Simulation summary

Ti2ZnAl (P4/mmm) by DFT-PBEsol → DOS near EF (about ±0.2 eV) 0.946 states/eV per atom, average Fermi velocity 2.687 10⁵ m/s, Hill-averaged shear modulus GH 57.73 GPa, E_Hill 149.5 GPa, C11 159.3 GPa, C12 99.75 GPa
rhombohedral Pd₂Te₃ (R3̄, rhombohedral) by DFT (r2SCAN) → DOS near EF (about ±0.2 eV) 0.557 states/eV per atom
AuPdCa₂, (110) thin film, ca. 10 Å thick, outermost calcium exchanged for barium by DFT-PBEsol → DOS near EF (about ±0.2 eV) 0.609 states/eV per atom
ScSrP, (100) thin film, thickness ≈ 10 Å, indices referred to the ordered cell by hybrid DFT (HSE06) → DOS near EF (about ±0.2 eV) 0.472 states/eV per atom
Ni6Zn2N (Fm-3m) by BEEF-vdW → DOS near EF (about ±0.2 eV) 0.659 states/eV per atom
orthorhombic Ir₂LaSrGe₄ (Amm2, orthorhombic), (0 1 0) surface plane, slab thickness = 11.0 Å by optB88-vdW → DOS near EF (about ±0.2 eV) 0.593 states/eV per atom
Zr2Si (I4/mmm), (001) surface, 7.6 Å film by DFT (r2SCAN) → DOS near EF (about ±0.2 eV) 1.104 states/eV per atom
trigonal Sn₂InPd₂Au (P3̄m1, trigonal) by optB88-vdW → DOS near EF (about ±0.2 eV) 0.397 states/eV per atom
hexagonal SnCo₃Ta₂ (P6₃/mmc, hexagonal), (101̄0) surface plane, slab thickness = 12.9 Å by vdW-DF3-opt2 → DOS near EF (about ±0.2 eV) 1.283 states/eV per atom
trigonal Ni₃Pt₂Co (P3m1, trigonal), (112̄0) surface plane, slab thickness = 7.9 Å by DFT (r2SCAN) → DOS near EF (about ±0.2 eV) 0.879 states/eV per atom, degree of spin polarisation around EF -59.91 %, maximum local spin moment 2.153 μ_B
RhCo2Ni (P4mm), (110) surface, 3.6 Å film by hybrid DFT (HSE06) → DOS near EF (about ±0.2 eV) 0.252 states/eV per atom, degree of spin polarisation around EF -38.28 %, maximum local spin moment 2.240 μ_B
monoclinic Al₃Zn (C2/m, monoclinic), (0 1 0) surface plane, slab thickness = 4.2 Å by DFT (r2SCAN) → DOS near EF (about ±0.2 eV) 0.382 states/eV per atom